Relaxed structures from a DFT study of these cases:
- a 2-atom Nb cluster on bare Ge(100), with buckled dimers (p(2×2))
- a single Nb adatom on bare Ge(100), with buckled dimers (p(2×2))
- a 3-atom Nb cluster on bare Ge(100), with buckled dimers (p(2×2))
- a 4-atom Nb cluster on bare Ge(100), with buckled dimers (p(2×2))
- a 5-atom Nb cluster on bare Ge(100), with buckled dimers (p(2×2))
- a 6-atom Nb cluster on bare Ge(100), with buckled dimers (p(2×2))

They can include metastable forms and reference structures, such as a clean host or a free molecule. Learned potentials proposed many of the starting structures, and made any amorphous part.

A slab (Ge56H16Nb, net moment 1 μB), relaxed in r2SCAN+rVV10 with the first 32 atoms held:
73
Lattice="11.3135 0 0 0 11.3135 0 0 0 28.2" pbc="T T F"
H 3.683 0.842 2.007
H 9.322 0.855 2
H 4.815 1.974 2.007
H 10.459 1.992 2
H 0.855 3.665 2
H 6.499 3.683 2.007
H 1.992 4.802 2
H 7.63 4.815 2.007
H 3.665 6.512 2
H 9.34 6.499 2.007
H 4.802 7.648 2
H 10.472 7.63 2.007
H 0.842 9.34 2.007
H 6.512 9.322 2
H 1.974 10.472 2.007
H 7.648 10.459 2
Ge 2.828 0 2.938
Ge 8.485 0 2.938
Ge 0 2.828 2.938
Ge 5.657 2.828 2.938
Ge 2.828 5.657 2.938
Ge 8.485 5.657 2.938
Ge 0 8.485 2.938
Ge 5.657 8.485 2.938
Ge 1.414 1.414 4.352
Ge 7.071 1.414 4.352
Ge 4.243 4.242 4.352
Ge 9.899 4.242 4.352
Ge 1.414 7.071 4.352
Ge 7.071 7.071 4.352
Ge 4.243 9.899 4.352
Ge 9.899 9.899 4.352
Ge 5.66 0.002 5.752
Ge 2.816 2.849 5.755
Ge 8.5 2.814 5.766
Ge 0.019 5.636 5.761
Ge 5.643 5.673 5.767
Ge 2.845 8.463 5.759
Ge 8.457 8.509 5.759
Ge 11.308 11.311 5.753
Ge 4.247 1.433 7.115
Ge 7.047 4.221 7.128
Ge 9.915 7.097 7.094
Ge 1.425 9.895 7.118
Ge 9.898 1.386 7.216
Ge 1.441 4.257 7.238
Ge 4.218 7.048 7.245
Ge 7.057 9.919 7.225
Ge 8.494 5.664 8.434
Ge 5.643 2.837 8.53
Ge 0.033 8.446 8.494
Ge 2.865 11.299 8.494
Ge 0.108 2.708 8.633
Ge 8.476 0.002 8.685
Ge 2.84 5.64 8.75
Ge 5.547 8.584 8.656
Ge 10.006 4.295 9.819
Ge 7.1 7.125 9.846
Ge 6.964 1.41 10.031
Ge 9.943 9.825 10.007
Ge 1.649 1.444 10.113
Ge 4.205 4.063 10.095
Ge 1.426 7.193 10.071
Ge 4.109 9.958 10.128
Ge 0.791 10.597 10.86
Ge 5.044 0.585 11.348
Ge 6.023 5.171 11.34
Ge 8.021 3.178 11.366
Nb 8.487 5.622 11.376
Ge 10.987 6.122 11.442
Ge 8.978 8.119 11.485
Ge 2.423 8.88 11.66
Ge 3.258 2.435 11.79

A slab (Ge56H16Nb, net moment 1 μB), relaxed in PBEsol with the first 32 atoms held:
73
Lattice="11.3135 0 0 0 11.3135 0 0 0 28.2" pbc="T T F"
H 3.683 0.842 2.007
H 9.322 0.855 2
H 4.815 1.974 2.007
H 10.459 1.992 2
H 0.855 3.665 2
H 6.499 3.683 2.007
H 1.992 4.802 2
H 7.63 4.815 2.007
H 3.665 6.512 2
H 9.34 6.499 2.007
H 4.802 7.648 2
H 10.472 7.63 2.007
H 0.842 9.34 2.007
H 6.512 9.322 2
H 1.974 10.472 2.007
H 7.648 10.459 2
Ge 2.828 0 2.938
Ge 8.485 0 2.938
Ge 0 2.828 2.938
Ge 5.657 2.828 2.938
Ge 2.828 5.657 2.938
Ge 8.485 5.657 2.938
Ge 0 8.485 2.938
Ge 5.657 8.485 2.938
Ge 1.414 1.414 4.352
Ge 7.071 1.414 4.352
Ge 4.243 4.242 4.352
Ge 9.899 4.242 4.352
Ge 1.414 7.071 4.352
Ge 7.071 7.071 4.352
Ge 4.243 9.899 4.352
Ge 9.899 9.899 4.352
Ge 5.659 0.004 5.756
Ge 8.497 2.817 5.773
Ge 2.816 2.85 5.761
Ge 0.018 5.638 5.765
Ge 5.645 5.672 5.772
Ge 2.846 8.463 5.767
Ge 8.459 8.506 5.765
Ge 11.31 11.309 5.757
Ge 4.253 1.438 7.129
Ge 7.051 4.226 7.148
Ge 9.92 7.098 7.109
Ge 1.428 9.897 7.136
Ge 9.897 1.384 7.22
Ge 1.439 4.259 7.246
Ge 7.055 9.918 7.228
Ge 4.216 7.042 7.254
Ge 8.499 5.667 8.46
Ge 0.036 8.447 8.519
Ge 2.869 11.306 8.519
Ge 0.119 2.696 8.639
Ge 5.646 2.842 8.559
Ge 5.537 8.591 8.662
Ge 8.476 11.311 8.69
Ge 2.836 5.638 8.764
Ge 10.031 4.297 9.833
Ge 7.118 7.159 9.86
Ge 6.964 1.393 10.049
Ge 9.939 9.829 10.028
Ge 1.668 1.462 10.144
Ge 4.193 4.06 10.121
Ge 1.433 7.193 10.094
Ge 4.099 9.947 10.156
Ge 0.808 10.592 10.849
Ge 6.032 5.172 11.335
Ge 5.028 0.592 11.361
Ge 8.017 3.185 11.36
Nb 8.488 5.62 11.363
Ge 10.988 6.127 11.471
Ge 9.002 8.109 11.519
Ge 2.418 8.874 11.696
Ge 3.269 2.439 11.834

A slab (Ge56H16Nb, net moment 1 μB), relaxed in rev-vdW-DF2 with the first 32 atoms held:
73
Lattice="11.3135 0 0 0 11.3135 0 0 0 28.2" pbc="T T F"
H 3.683 0.842 2.007
H 9.322 0.855 2
H 4.815 1.974 2.007
H 10.459 1.992 2
H 0.855 3.665 2
H 6.499 3.683 2.007
H 1.992 4.802 2
H 7.63 4.815 2.007
H 3.665 6.512 2
H 9.34 6.499 2.007
H 4.802 7.648 2
H 10.472 7.63 2.007
H 0.842 9.34 2.007
H 6.512 9.322 2
H 1.974 10.472 2.007
H 7.648 10.459 2
Ge 2.828 0 2.938
Ge 8.485 0 2.938
Ge 0 2.828 2.938
Ge 5.657 2.828 2.938
Ge 2.828 5.657 2.938
Ge 8.485 5.657 2.938
Ge 0 8.485 2.938
Ge 5.657 8.485 2.938
Ge 1.414 1.414 4.352
Ge 7.071 1.414 4.352
Ge 4.243 4.242 4.352
Ge 9.899 4.242 4.352
Ge 1.414 7.071 4.352
Ge 7.071 7.071 4.352
Ge 4.243 9.899 4.352
Ge 9.899 9.899 4.352
Ge 5.658 0.004 5.786
Ge 2.817 2.848 5.791
Ge 8.495 2.819 5.804
Ge 0.014 5.639 5.797
Ge 5.647 5.668 5.806
Ge 2.845 8.465 5.798
Ge 8.46 8.505 5.796
Ge -0.001 11.307 5.787
Ge 4.25 1.434 7.19
Ge 7.054 4.224 7.221
Ge 9.916 7.098 7.177
Ge 1.422 9.892 7.2
Ge 9.893 1.38 7.271
Ge 1.44 4.261 7.297
Ge 4.218 7.042 7.308
Ge 7.059 9.92 7.282
Ge 8.499 5.671 8.57
Ge 0.034 8.443 8.617
Ge 2.865 11.302 8.613
Ge 0.115 2.696 8.712
Ge 5.64 2.836 8.652
Ge 5.54 8.594 8.743
Ge 2.836 5.639 8.843
Ge 8.478 11.31 8.775
Ge 10.034 4.283 9.972
Ge 7.1 7.163 10.008
Ge 6.962 1.384 10.167
Ge 4.184 4.065 10.235
Ge 1.431 7.18 10.212
Ge 9.93 9.823 10.151
Ge 1.652 1.468 10.257
Ge 4.111 9.946 10.275
Ge 0.8 10.591 11.023
Ge 6.003 5.18 11.527
Nb 8.486 5.616 11.512
Ge 5.053 0.569 11.558
Ge 8.026 3.151 11.552
Ge 11.013 6.1 11.66
Ge 8.984 8.136 11.723
Ge 2.451 8.838 11.861
Ge 3.229 2.472 11.992

A slab (Ge56H16Nb2), relaxed in r2SCAN+rVV10 with the first 32 atoms held:
74
Lattice="11.3135 0 0 0 11.3135 0 0 0 28.2" pbc="T T F"
H 3.683 0.842 2.007
H 9.322 0.855 2
H 4.815 1.974 2.007
H 10.459 1.992 2
H 0.855 3.665 2
H 6.499 3.683 2.007
H 1.992 4.802 2
H 7.63 4.815 2.007
H 3.665 6.512 2
H 9.34 6.499 2.007
H 4.802 7.648 2
H 10.472 7.63 2.007
H 0.842 9.34 2.007
H 6.512 9.322 2
H 1.974 10.472 2.007
H 7.648 10.459 2
Ge 2.828 0 2.938
Ge 8.485 0 2.938
Ge 0 2.828 2.938
Ge 5.657 2.828 2.938
Ge 2.828 5.657 2.938
Ge 8.485 5.657 2.938
Ge 0 8.485 2.938
Ge 5.657 8.485 2.938
Ge 1.414 1.414 4.352
Ge 7.071 1.414 4.352
Ge 4.243 4.242 4.352
Ge 9.899 4.242 4.352
Ge 1.414 7.071 4.352
Ge 7.071 7.071 4.352
Ge 4.243 9.899 4.352
Ge 9.899 9.899 4.352
Ge 8.518 2.787 5.755
Ge 2.796 2.869 5.755
Ge 0 5.661 5.764
Ge 5.64 5.674 5.763
Ge 2.869 8.453 5.77
Ge 8.444 8.516 5.771
Ge 0 11.309 5.764
Ge 5.673 11.296 5.763
Ge 4.218 1.421 7.074
Ge 7.095 4.235 7.074
Ge 9.915 7.124 7.111
Ge 1.399 9.845 7.111
Ge 9.844 1.32 7.241
Ge 1.47 4.336 7.241
Ge 4.27 7.069 7.267
Ge 7.044 9.901 7.267
Ge 5.657 2.828 8.438
Ge 0 2.828 8.544
Ge 8.467 5.681 8.453
Ge 0 8.485 8.545
Ge 2.846 11.288 8.453
Ge 2.826 5.76 8.788
Ge 5.657 8.485 8.775
Ge 8.488 11.21 8.788
Ge 1.471 1.315 9.968
Ge 7.027 1.496 10.015
Ge 4.287 4.16 10.014
Ge 9.842 4.341 9.968
Ge 1.362 7.246 10.143
Ge 7.324 7.153 10.125
Ge 9.951 9.723 10.143
Ge 3.989 9.817 10.125
Ge 4.898 0.639 10.887
Ge 6.416 5.017 10.887
Nb 10.505 2.011 11.317
Nb 0.809 3.645 11.317
Ge 3.239 2.467 11.495
Ge 8.074 3.189 11.495
Ge 10.957 6.053 11.501
Ge 0.356 10.916 11.501
Ge 9.078 7.941 11.753
Ge 2.235 9.028 11.753

A slab (Ge56H16Nb2), relaxed in r2SCAN+rVV10 with the first 32 atoms held:
74
Lattice="11.3135 0 0 0 11.3135 0 0 0 28.2" pbc="T T F"
H 3.683 0.842 2.007
H 9.322 0.855 2
H 4.815 1.974 2.007
H 10.459 1.992 2
H 0.855 3.665 2
H 6.499 3.683 2.007
H 1.992 4.802 2
H 7.63 4.815 2.007
H 3.665 6.512 2
H 9.34 6.499 2.007
H 4.802 7.648 2
H 10.472 7.63 2.007
H 0.842 9.34 2.007
H 6.512 9.322 2
H 1.974 10.472 2.007
H 7.648 10.459 2
Ge 2.828 0 2.938
Ge 8.485 0 2.938
Ge 0 2.828 2.938
Ge 5.657 2.828 2.938
Ge 2.828 5.657 2.938
Ge 8.485 5.657 2.938
Ge 0 8.485 2.938
Ge 5.657 8.485 2.938
Ge 1.414 1.414 4.352
Ge 7.071 1.414 4.352
Ge 4.243 4.242 4.352
Ge 9.899 4.242 4.352
Ge 1.414 7.071 4.352
Ge 7.071 7.071 4.352
Ge 4.243 9.899 4.352
Ge 9.899 9.899 4.352
Ge 11.283 0.03 5.764
Ge 8.519 2.793 5.765
Ge 2.8 2.852 5.764
Ge 0.021 5.63 5.764
Ge 5.641 5.67 5.753
Ge 2.846 8.464 5.753
Ge 8.468 8.51 5.757
Ge 5.68 11.299 5.757
Ge 4.265 1.437 7.087
Ge 7.059 4.224 7.081
Ge 9.92 7.095 7.087
Ge 1.399 9.883 7.081
Ge 4.174 6.998 7.236
Ge 7.155 9.984 7.248
Ge 9.902 1.412 7.283
Ge 1.379 4.209 7.269
Ge 2.804 0.035 8.421
Ge 8.523 5.63 8.421
Ge 5.692 2.801 8.496
Ge 5.659 8.486 8.545
Ge 11.288 8.519 8.496
Ge 8.533 0.045 8.828
Ge 11.301 2.813 8.79
Ge 2.768 5.593 8.759
Ge 7.138 6.934 9.948
Ge 4.111 9.963 9.949
Ge 1.373 1.161 10.12
Ge 7.083 1.62 10.112
Ge 4.377 4.209 10.078
Ge 9.65 4.198 10.12
Ge 1.384 7.204 10.076
Ge 10.107 9.908 10.114
Ge 3.539 2.03 10.853
Ge 10.521 6.362 10.854
Nb 4.776 7.6 11.215
Nb 6.409 9.231 11.274
Ge 5.366 0.384 11.438
Ge 8.874 8.187 11.44
Ge 6.068 5.26 11.566
Ge 2.437 8.894 11.563
Ge 7.933 3.357 11.778
Ge 0.532 10.758 11.778

A slab (Ge56H16Nb2), relaxed in r2SCAN+rVV10 with the first 32 atoms held:
74
Lattice="11.3135 0 0 0 11.3135 0 0 0 28.2" pbc="T T F"
H 3.683 0.842 2.007
H 9.322 0.855 2
H 4.815 1.974 2.007
H 10.459 1.992 2
H 0.855 3.665 2
H 6.499 3.683 2.007
H 1.992 4.802 2
H 7.63 4.815 2.007
H 3.665 6.512 2
H 9.34 6.499 2.007
H 4.802 7.648 2
H 10.472 7.63 2.007
H 0.842 9.34 2.007
H 6.512 9.322 2
H 1.974 10.472 2.007
H 7.648 10.459 2
Ge 2.828 0 2.938
Ge 8.485 0 2.938
Ge 0 2.828 2.938
Ge 5.657 2.828 2.938
Ge 2.828 5.657 2.938
Ge 8.485 5.657 2.938
Ge 0 8.485 2.938
Ge 5.657 8.485 2.938
Ge 1.414 1.414 4.352
Ge 7.071 1.414 4.352
Ge 4.243 4.242 4.352
Ge 9.899 4.242 4.352
Ge 1.414 7.071 4.352
Ge 7.071 7.071 4.352
Ge 4.243 9.899 4.352
Ge 9.899 9.899 4.352
Ge 5.662 0.002 5.738
Ge 8.51 8.482 5.732
Ge 11.289 0.025 5.776
Ge 8.51 2.812 5.769
Ge 2.781 2.875 5.768
Ge 0.027 5.626 5.77
Ge 5.652 5.638 5.763
Ge 2.815 8.485 5.764
Ge 4.231 1.437 7.075
Ge 7.076 4.216 7.142
Ge 9.926 7.075 7.105
Ge 1.377 9.894 7.147
Ge 7.144 9.941 7.141
Ge 4.124 6.955 7.193
Ge 9.949 1.478 7.275
Ge 1.385 4.235 7.31
Ge 5.686 8.406 8.39
Ge 2.779 0.075 8.457
Ge 5.66 2.769 8.512
Ge 8.548 5.63 8.464
Ge 0.002 8.445 8.552
Ge 8.532 0.039 8.698
Ge 2.761 5.649 8.823
Ge 11.306 2.857 8.858
Ge 4.055 9.797 9.791
Ge 7.121 7.004 9.978
Ge 6.99 1.443 10.099
Ge 4.181 4.03 10.08
Ge 9.932 9.806 10.067
Ge 1.57 1.366 10.161
Ge 9.785 4.391 10.173
Ge 1.213 7.08 10.2
Nb 6.699 9.725 10.438
Ge 6.337 4.845 10.861
Ge 0.62 10.691 11.293
Ge 5.009 0.512 11.507
Ge 2.448 8.881 11.527
Ge 8.05 3.206 11.637
Ge 8.652 8.212 11.572
Ge 3.259 2.4 11.752
Ge 10.674 6.198 11.81
Nb 5.017 9.405 12.2

A slab (Ge56H16Nb2), relaxed in r2SCAN+rVV10 with the first 32 atoms held:
74
Lattice="11.3135 0 0 0 11.3135 0 0 0 28.2" pbc="T T F"
H 3.683 0.842 2.007
H 9.322 0.855 2
H 4.815 1.974 2.007
H 10.459 1.992 2
H 0.855 3.665 2
H 6.499 3.683 2.007
H 1.992 4.802 2
H 7.63 4.815 2.007
H 3.665 6.512 2
H 9.34 6.499 2.007
H 4.802 7.648 2
H 10.472 7.63 2.007
H 0.842 9.34 2.007
H 6.512 9.322 2
H 1.974 10.472 2.007
H 7.648 10.459 2
Ge 2.828 0 2.938
Ge 8.485 0 2.938
Ge 0 2.828 2.938
Ge 5.657 2.828 2.938
Ge 2.828 5.657 2.938
Ge 8.485 5.657 2.938
Ge 0 8.485 2.938
Ge 5.657 8.485 2.938
Ge 1.414 1.414 4.352
Ge 7.071 1.414 4.352
Ge 4.243 4.242 4.352
Ge 9.899 4.242 4.352
Ge 1.414 7.071 4.352
Ge 7.071 7.071 4.352
Ge 4.243 9.899 4.352
Ge 9.899 9.899 4.352
Ge 5.648 0.009 5.761
Ge 2.816 2.841 5.768
Ge 8.5 2.841 5.758
Ge 0.032 5.625 5.755
Ge 5.676 5.658 5.761
Ge 2.816 8.47 5.758
Ge 8.46 8.509 5.75
Ge 11.312 11.295 5.761
Ge 9.904 7.066 7.067
Ge 4.231 1.426 7.167
Ge 9.917 1.425 7.171
Ge 7.111 4.267 7.181
Ge 4.231 7.053 7.171
Ge 1.39 9.86 7.18
Ge 7.048 9.922 7.208
Ge 1.427 4.23 7.255
Ge 2.77 0.003 8.55
Ge 8.56 5.727 8.536
Ge 11.244 8.411 8.536
Ge 8.398 0.134 8.596
Ge 5.654 2.886 8.55
Ge 5.522 8.572 8.596
Ge 0.088 2.695 8.664
Ge 2.962 5.568 8.665
Ge 6.848 7.066 9.949
Ge 9.905 10.121 9.948
Ge 9.883 4.046 9.999
Ge 1.61 7.088 9.998
Ge 7.092 1.605 10.116
Ge 4.05 9.877 10.116
Ge 1.49 1.297 10.184
Ge 4.359 4.166 10.185
Ge 4.908 0.748 10.873
Nb 8.826 6.051 11.21
Nb 10.918 8.143 11.211
Ge 8.314 8.656 11.344
Ge 0.118 5.539 11.388
Ge 6.171 5.248 11.608
Ge 0.408 10.798 11.608
Ge 3.217 2.439 11.67
Ge 8.032 3.375 11.655
Ge 2.282 8.937 11.657

A slab (Ge56H16Nb2), relaxed in PBEsol with the first 32 atoms held:
74
Lattice="11.3135 0 0 0 11.3135 0 0 0 28.2" pbc="T T F"
H 3.683 0.842 2.007
H 9.322 0.855 2
H 4.815 1.974 2.007
H 10.459 1.992 2
H 0.855 3.665 2
H 6.499 3.683 2.007
H 1.992 4.802 2
H 7.63 4.815 2.007
H 3.665 6.512 2
H 9.34 6.499 2.007
H 4.802 7.648 2
H 10.472 7.63 2.007
H 0.842 9.34 2.007
H 6.512 9.322 2
H 1.974 10.472 2.007
H 7.648 10.459 2
Ge 2.828 0 2.938
Ge 8.485 0 2.938
Ge 0 2.828 2.938
Ge 5.657 2.828 2.938
Ge 2.828 5.657 2.938
Ge 8.485 5.657 2.938
Ge 0 8.485 2.938
Ge 5.657 8.485 2.938
Ge 1.414 1.414 4.352
Ge 7.071 1.414 4.352
Ge 4.243 4.242 4.352
Ge 9.899 4.242 4.352
Ge 1.414 7.071 4.352
Ge 7.071 7.071 4.352
Ge 4.243 9.899 4.352
Ge 9.899 9.899 4.352
Ge 11.281 0.031 5.77
Ge 8.521 2.792 5.771
Ge 2.8 2.856 5.77
Ge 0.025 5.63 5.768
Ge 5.643 5.671 5.757
Ge 2.848 8.466 5.759
Ge 8.47 8.512 5.764
Ge 5.679 11.303 5.763
Ge 4.275 1.453 7.099
Ge 7.063 4.23 7.09
Ge 9.937 7.106 7.096
Ge 1.405 9.889 7.09
Ge 4.17 6.991 7.243
Ge 9.9 1.41 7.296
Ge 1.379 4.211 7.283
Ge 7.165 9.999 7.26
Ge 2.795 0.066 8.432
Ge 8.55 5.627 8.428
Ge 5.701 2.815 8.524
Ge 5.66 8.492 8.542
Ge 11.303 8.524 8.524
Ge 11.299 2.813 8.807
Ge 2.772 5.599 8.784
Ge 8.535 0.052 8.86
Ge 7.166 6.942 9.95
Ge 4.115 9.997 9.953
Ge 7.108 1.649 10.143
Ge 4.394 4.236 10.108
Ge 9.655 4.2 10.145
Ge 1.427 7.233 10.113
Ge 10.126 9.929 10.141
Ge 1.367 1.166 10.15
Ge 3.562 2.03 10.839
Ge 10.524 6.399 10.817
Nb 4.768 7.602 11.11
Nb 6.411 9.242 11.207
Ge 5.391 0.386 11.455
Ge 8.867 8.213 11.456
Ge 6.077 5.306 11.594
Ge 2.477 8.921 11.607
Ge 7.924 3.398 11.821
Ge 0.554 10.754 11.822

A slab (Ge56H16Nb2), relaxed in rev-vdW-DF2 with the first 32 atoms held:
74
Lattice="11.3135 0 0 0 11.3135 0 0 0 28.2" pbc="T T F"
H 3.683 0.842 2.007
H 9.322 0.855 2
H 4.815 1.974 2.007
H 10.459 1.992 2
H 0.855 3.665 2
H 6.499 3.683 2.007
H 1.992 4.802 2
H 7.63 4.815 2.007
H 3.665 6.512 2
H 9.34 6.499 2.007
H 4.802 7.648 2
H 10.472 7.63 2.007
H 0.842 9.34 2.007
H 6.512 9.322 2
H 1.974 10.472 2.007
H 7.648 10.459 2
Ge 2.828 0 2.938
Ge 8.485 0 2.938
Ge 0 2.828 2.938
Ge 5.657 2.828 2.938
Ge 2.828 5.657 2.938
Ge 8.485 5.657 2.938
Ge 0 8.485 2.938
Ge 5.657 8.485 2.938
Ge 1.414 1.414 4.352
Ge 7.071 1.414 4.352
Ge 4.243 4.242 4.352
Ge 9.899 4.242 4.352
Ge 1.414 7.071 4.352
Ge 7.071 7.071 4.352
Ge 4.243 9.899 4.352
Ge 9.899 9.899 4.352
Ge 11.283 0.029 5.798
Ge 8.518 2.793 5.798
Ge 2.802 2.852 5.799
Ge 0.021 5.633 5.798
Ge 5.643 5.671 5.789
Ge 2.847 8.467 5.79
Ge 8.47 8.508 5.799
Ge 5.676 11.301 5.798
Ge 4.271 1.449 7.167
Ge 7.056 4.223 7.151
Ge 9.933 7.101 7.166
Ge 1.398 9.882 7.152
Ge 9.897 1.407 7.343
Ge 1.382 4.213 7.328
Ge 4.173 6.996 7.302
Ge 7.16 9.991 7.321
Ge 2.791 0.054 8.525
Ge 8.538 5.618 8.521
Ge 5.694 2.812 8.623
Ge 11.301 8.518 8.622
Ge 5.656 8.488 8.66
Ge 8.535 0.047 8.936
Ge 11.3 2.815 8.871
Ge 2.773 5.598 8.857
Ge 7.163 6.929 10.092
Ge 4.1 9.989 10.095
Ge 4.4 4.259 10.228
Ge 1.435 7.225 10.229
Ge 1.348 1.17 10.254
Ge 7.103 1.629 10.259
Ge 9.654 4.178 10.251
Ge 10.12 9.93 10.256
Ge 3.538 2.059 10.991
Ge 10.547 6.367 10.991
Nb 4.766 7.587 11.296
Nb 6.407 9.233 11.384
Ge 5.381 0.391 11.628
Ge 8.88 8.211 11.625
Ge 6.092 5.282 11.781
Ge 2.459 8.913 11.784
Ge 7.971 3.336 11.984
Ge 0.511 10.794 11.983

A slab (Ge56H16Nb3, net moment 1 μB), relaxed in r2SCAN+rVV10 with the first 32 atoms held:
75
Lattice="11.3135 0 0 0 11.3135 0 0 0 28.2" pbc="T T F"
H 3.683 0.842 2.007
H 9.322 0.855 2
H 4.815 1.974 2.007
H 10.459 1.992 2
H 0.855 3.665 2
H 6.499 3.683 2.007
H 1.992 4.802 2
H 7.63 4.815 2.007
H 3.665 6.512 2
H 9.34 6.499 2.007
H 4.802 7.648 2
H 10.472 7.63 2.007
H 0.842 9.34 2.007
H 6.512 9.322 2
H 1.974 10.472 2.007
H 7.648 10.459 2
Ge 2.828 0 2.938
Ge 8.485 0 2.938
Ge 0 2.828 2.938
Ge 5.657 2.828 2.938
Ge 2.828 5.657 2.938
Ge 8.485 5.657 2.938
Ge 0 8.485 2.938
Ge 5.657 8.485 2.938
Ge 1.414 1.414 4.352
Ge 7.071 1.414 4.352
Ge 4.243 4.242 4.352
Ge 9.899 4.242 4.352
Ge 1.414 7.071 4.352
Ge 7.071 7.071 4.352
Ge 4.243 9.899 4.352
Ge 9.899 9.899 4.352
Ge 5.606 0.022 5.752
Ge 2.807 2.848 5.765
Ge 8.466 2.876 5.752
Ge 0.026 5.629 5.781
Ge 5.64 5.675 5.765
Ge 2.86 8.455 5.781
Ge 8.505 8.457 5.753
Ge 0.032 11.29 5.753
Ge 10.047 1.562 7.117
Ge 6.92 9.755 7.117
Ge 4.18 1.416 7.152
Ge 7.072 4.302 7.152
Ge 9.894 7.021 7.152
Ge 1.467 9.902 7.152
Ge 1.512 4.306 7.277
Ge 4.181 6.97 7.277
Ge 8.252 0.233 8.137
Ge 5.534 2.951 8.439
Ge 0.179 8.306 8.453
Ge 8.49 5.654 8.604
Ge 2.83 11.309 8.603
Ge 0.116 2.927 8.773
Ge 5.557 8.369 8.773
Ge 2.852 5.632 8.958
Ge 9.997 9.801 9.646
Ge 6.945 1.54 9.769
Nb 9.754 1.08 10.169
Ge 1.501 1.336 10.207
Ge 9.9 4.35 10.158
Ge 7.148 6.984 10.208
Ge 4.134 9.898 10.158
Nb 7.404 10.044 10.168
Ge 4.391 4.094 10.259
Ge 1.32 7.165 10.267
Ge 5.578 0.267 11.436
Ge 8.217 2.908 11.436
Ge 9.117 8.126 11.469
Ge 0.359 10.681 11.469
Ge 3.451 2.205 11.782
Ge 6.279 5.035 11.783
Ge 10.839 6.108 11.802
Ge 2.376 8.959 11.801
Nb 9.043 10.756 12.009

A slab (Ge56H16Nb3, net moment 1 μB), relaxed in r2SCAN+rVV10 with the first 32 atoms held:
75
Lattice="11.3135 0 0 0 11.3135 0 0 0 28.2" pbc="T T F"
H 3.683 0.842 2.007
H 9.322 0.855 2
H 4.815 1.974 2.007
H 10.459 1.992 2
H 0.855 3.665 2
H 6.499 3.683 2.007
H 1.992 4.802 2
H 7.63 4.815 2.007
H 3.665 6.512 2
H 9.34 6.499 2.007
H 4.802 7.648 2
H 10.472 7.63 2.007
H 0.842 9.34 2.007
H 6.512 9.322 2
H 1.974 10.472 2.007
H 7.648 10.459 2
Ge 2.828 0 2.938
Ge 8.485 0 2.938
Ge 0 2.828 2.938
Ge 5.657 2.828 2.938
Ge 2.828 5.657 2.938
Ge 8.485 5.657 2.938
Ge 0 8.485 2.938
Ge 5.657 8.485 2.938
Ge 1.414 1.414 4.352
Ge 7.071 1.414 4.352
Ge 4.243 4.242 4.352
Ge 9.899 4.242 4.352
Ge 1.414 7.071 4.352
Ge 7.071 7.071 4.352
Ge 4.243 9.899 4.352
Ge 9.899 9.899 4.352
Ge 5.65 0.007 5.745
Ge 2.841 8.465 5.75
Ge 11.291 0.027 5.772
Ge 8.517 2.802 5.774
Ge 2.789 2.864 5.772
Ge 0.017 5.64 5.777
Ge 5.655 5.645 5.758
Ge 8.481 8.502 5.751
Ge 4.263 1.466 7.101
Ge 7.068 4.213 7.122
Ge 9.888 7.071 7.119
Ge 1.405 9.883 7.096
Ge 4.168 6.981 7.202
Ge 7.126 9.979 7.176
Ge 9.943 1.448 7.284
Ge 1.376 4.224 7.288
Ge 2.763 0.076 8.432
Ge 5.676 2.805 8.535
Ge 8.574 5.55 8.474
Ge 0.067 8.431 8.504
Ge 5.682 8.464 8.472
Ge 8.492 0.056 8.727
Ge 2.816 5.581 8.783
Ge 11.272 2.877 8.852
Ge 7.18 6.918 9.921
Ge 4.16 10.022 9.883
Ge 9.858 9.718 9.999
Ge 1.619 1.479 10.14
Ge 7.106 1.593 10.124
Ge 4.304 4.075 10.099
Ge 1.233 6.981 10.121
Ge 9.772 4.364 10.222
Nb 4.716 7.464 10.904
Ge 0.613 10.668 10.868
Nb 6.596 9.365 10.959
Ge 2.34 8.888 11.413
Ge 5.264 0.475 11.46
Ge 6.045 5.225 11.484
Ge 8.874 8.02 11.523
Ge 3.382 2.366 11.757
Ge 7.979 3.364 11.799
Ge 10.792 6.132 11.803
Nb 4.644 9.458 12.532

A slab (Ge56H16Nb3, net moment 1 μB), relaxed in r2SCAN+rVV10 with the first 32 atoms held:
75
Lattice="11.3135 0 0 0 11.3135 0 0 0 28.2" pbc="T T F"
H 3.683 0.842 2.007
H 9.322 0.855 2
H 4.815 1.974 2.007
H 10.459 1.992 2
H 0.855 3.665 2
H 6.499 3.683 2.007
H 1.992 4.802 2
H 7.63 4.815 2.007
H 3.665 6.512 2
H 9.34 6.499 2.007
H 4.802 7.648 2
H 10.472 7.63 2.007
H 0.842 9.34 2.007
H 6.512 9.322 2
H 1.974 10.472 2.007
H 7.648 10.459 2
Ge 2.828 0 2.938
Ge 8.485 0 2.938
Ge 0 2.828 2.938
Ge 5.657 2.828 2.938
Ge 2.828 5.657 2.938
Ge 8.485 5.657 2.938
Ge 0 8.485 2.938
Ge 5.657 8.485 2.938
Ge 1.414 1.414 4.352
Ge 7.071 1.414 4.352
Ge 4.243 4.242 4.352
Ge 9.899 4.242 4.352
Ge 1.414 7.071 4.352
Ge 7.071 7.071 4.352
Ge 4.243 9.899 4.352
Ge 9.899 9.899 4.352
Ge 5.617 0.015 5.753
Ge 2.795 2.855 5.772
Ge 8.474 2.864 5.754
Ge 0.023 5.627 5.772
Ge 5.633 5.687 5.772
Ge 8.497 8.448 5.754
Ge 2.862 8.458 5.772
Ge 0.041 11.297 5.754
Ge 4.17 1.405 7.14
Ge 10.077 1.587 7.125
Ge 7.082 4.311 7.141
Ge 9.889 7.001 7.142
Ge 6.894 9.725 7.125
Ge 1.487 9.906 7.142
Ge 1.497 4.33 7.291
Ge 4.158 6.984 7.291
Ge 8.485 0 8.154
Ge 5.548 2.937 8.388
Ge 0.105 8.38 8.391
Ge 2.829 0 8.62
Ge 8.485 5.656 8.62
Ge 0.117 2.945 8.812
Ge 5.539 8.368 8.812
Ge 2.828 5.658 8.944
Ge 6.964 1.52 9.771
Ge 10.004 9.795 9.775
Nb 9.688 1.213 10.208
Ge 1.515 1.352 10.225
Ge 4.399 4.086 10.207
Ge 9.833 4.34 10.228
Ge 7.133 6.97 10.225
Ge 1.256 7.229 10.209
Ge 4.145 9.966 10.228
Nb 7.273 10.109 10.207
Ge 5.557 0.438 11.558
Ge 8.047 2.929 11.557
Ge 8.906 8.393 11.552
Ge 0.092 10.893 11.553
Ge 3.451 2.246 11.774
Ge 6.239 5.035 11.775
Ge 10.724 6.282 11.772
Ge 2.202 9.075 11.772
Nb 8.466 0.017 12.068
